Task: estimate the DFT (r2SCAN) result for HfN (space group Fm-3m, no. 225) ((110)[1-10] shear loading, all other σ_ij = 0) (remark: past the first instability in r2SCAN).
Answer: change in volume when sheared to 10.5% strain 1.8 %, change in volume when sheared to 14% strain 3.2 %, change in volume when sheared to 16.2% strain 4.3 %, change in volume when sheared to 17.5% strain 5.0 %, change in volume when sheared to 19.2% strain 5.9 % and change in volume when sheared to 21% strain 6.9 %

Q: What does DFT (r2SCAN) give for MgF2 (space group P42/mnm) (rutile-type structure, in tension along [100], other stresses relaxed)?
A: The volume strain ε_V in tension at ε = 30% is 10.5 % and the volume strain ε_V in tension at ε = 32.5% is 11.8 %.

Task: estimate the DFT (r2SCAN) result for TiB2 (space group P6/mmm, no. 191) (AlB2-type, (10-10)[-12-10] shear, other stress components relaxed).
Answer: change in volume when sheared to 1.4% strain 0.0 %, change in volume when sheared to 3.5% strain 0.1 %, change in volume when sheared to 7% strain 0.3 %, change in volume when sheared to 10.5% strain 0.7 %, change in volume when sheared to 14% strain 1.4 % and change in volume when sheared to 17.5% strain 2.2 %

Q: What does DFT (r2SCAN) give for an ordered alloy with Ta on 1 of 16 Ru sites in Ru (space group P63/mmc, no. 194) (charge-neutral Ru15Ta cell with P-6m2 symmetry, under [0001] uniaxial tensile stress, remaining stresses zero) (remark: run without spin, though a magnetic state lies lower at the highest stress)?
A: The volume strain ε_V in tension at ε = 1% is 0.5 %, the volume strain ε_V in tension at ε = 2.5% is 1.4 %, the volume strain ε_V in tension at ε = 5% is 2.9 %, the volume strain ε_V in tension at ε = 7.5% is 4.5 %, the volume strain ε_V in tension at ε = 8.8% is 5.3 % and the volume strain ε_V in tension at ε = 10% is 6.0 %.